When a Bi-on-Al substitution (site 1 of 7) in MoAl4 (Cm) (doped with 4.17% bismuth) is calculated with DFT (r2SCAN), the electronic density of states near the Fermi level (within about 0.4 eV) is 0.194 states/eV per atom. When Ba4PdZn3 (Pmm2) is calculated with WC, the electronic density of states near the Fermi level (within about 0.4 eV) is 0.761 states/eV per atom.